DFT results

DFT-HSE06 gives an O vacancy with added F near the interface of SiO2 on the polar faces of Al0.25Ga0.75N (1.0 Å into the amorphous SiO2 from interface 1, the metal face, (0001), of Al0.25Ga0.75N against SiO2) (remark: one site in one model; includes a wider rearrangement of the stack; not checked against measurements) an energy gain upon attaching an isolated fluorine atom with the electron chemical potential at the VBM of Al0.25Ga0.75N of 4.54 eV and a binding energy relative to an isolated F atom with the Fermi level at midgap of Al0.25Ga0.75N (positive = bound) of 6.40 eV.

HISS predicts that oxygen vacancy with incorporated fluorine near the interface between amorphous ZrO2 and the amorphous Al2O3 beneath it (0.1 Å from interface 1 on the amorphous Al2O3 side) (remark: one site in one model; the defect moves or rebonds away from this site; includes a wider rearrangement of the stack; not checked against measurements) has a binding energy with respect to atomic F (positive = exothermic binding), q = +1 → +1 of 5.74 eV.

DFT-r2SCAN gives a •N≡Ga3 dangling bond with an added F, near the interface of Al2O3 on Al0.25Ga0.75N(0001) (depth 1.2 Å in the Al0.25Ga0.75N, N-polar (000-1) face against Al2O3, interface 2) (remark: one site in one model; the site was built around H, so may be tight; a lower structure may be missing; the passivant doesn't stay bonded at the defect; the defect moves or rebonds away from this site; its depth differs with its charge; not checked against measurements) a binding energy with respect to atomic F (positive = exothermic binding), q = -1 → -1 of 3.23 eV, a binding energy relative to an isolated F atom with the Fermi level at midgap of Al0.25Ga0.75N (positive = bound) of 3.27 eV and a F removal energy referenced to the free atom at E_F = E_v + E_g of Al0.25Ga0.75N (positive if bound) of 4.71 eV.

HISS predicts that a Si dangling bond (backed by two Si and one Ge, a model of the Pb1 centre) with added F near the interface of SiO2 on Si0.75Ge0.25(001) strained to Si (1.0 Å into the Si0.75Ge0.25 from interface 1) (remark: one site in one model; the site was built around H, so may be tight; a lower structure may be missing; not checked against measurements) has a binding energy with respect to atomic F (positive = exothermic binding), q = 0 → 0 of 5.46 eV, an energy gain upon attaching an isolated fluorine atom with the electron chemical potential at the VBM of Si0.75Ge0.25 of 5.46 eV, a binding energy relative to an isolated F atom with the Fermi level at midgap of Si0.75Ge0.25 (positive = bound) of 5.46 eV and a F removal energy referenced to the free atom at E_F = E_v + E_g of Si0.75Ge0.25 (positive if bound) of 5.40 eV.

DFT-r2SCAN predicts that an O vacancy with added F near the interface of SiO2 on the polar faces of GaN (1.4 Å into the amorphous SiO2 from interface 2, the N face, (000-1), of GaN against SiO2) (remark: one site in one model; includes a wider rearrangement of the stack; not checked against measurements) has an energy gain upon attaching an isolated fluorine atom with the electron chemical potential at the VBM of GaN of 3.46 eV and a binding energy relative to an isolated F atom with the Fermi level at midgap of GaN (positive = bound) of 4.64 eV.

DFT-r2SCAN gives an O vacancy with added F near the interface of orthorhombic Hf0.5Zr0.5O2(100) on amorphous SiO2 (1.9 Å into the amorphous SiO2 from interface 1) (remark: one site in one model; not checked against measurements) a binding energy with respect to atomic F (positive = exothermic binding), q = +1 → +1 of 6.50 eV, a binding energy with respect to atomic F (positive = exothermic binding), q = 0 → 0 of 3.20 eV, a binding energy (positive if bound) relative to a free F atom (Fermi level at mid-gap of orthorhombic Hf0.5Zr0.5O2) of 4.61 eV and a binding energy (positive if bound) relative to a free F atom (Fermi level at the CBM of orthorhombic Hf0.5Zr0.5O2) of 6.29 eV.

DFT-r2SCAN gives a C dangling bond (backed by three Si, a C adatom over a second-layer C) with added F near the interface of nitrided SiO2 on the polar faces of 4H-SiC (0.4 Å into the amorphous SiO2 from interface 1, the Si face, (0001), of 4H-SiC against nitrided SiO2) (remark: one site in one model; the site was built around H, so may be tight; a lower structure may be missing; not checked against measurements) a binding energy with respect to atomic F (positive = exothermic binding), q = +1 → +1 of 1.22 eV, a binding energy with respect to atomic F (positive = exothermic binding), q = 0 → 0 of 5.00 eV, an energy released on capture of an isolated fluorine atom from vacuum (E_F − E_V = 0 in 4H-SiC) of 2.95 eV, a F removal energy referenced to the free atom at E_F = (E_c + E_v)/2 of 4H-SiC (positive if bound) of 4.25 eV and an E_b vs. free F atom (E_F = E_c of 4H-SiC, > 0 if bound) of 5.00 eV.

HISS predicts that oxygen vacancy with incorporated fluorine near the interface between amorphous HfO2 and the amorphous SiO2 beneath it (0.8 Å from interface 1 on the amorphous SiO2 side) (remark: one site in one model; a nearby site is lower; a lower state of another sort isn't counted; not checked against measurements) has an E_bind of F (isolated-atom reference, positive = stable against loss of the atom), E_F at the amorphous HfO2 VBM of 3.39 eV.